Calculated properties

1. Ag₂TiSe₃ in Imm2: PBE0+SOC calculated energy gap 2.25 eV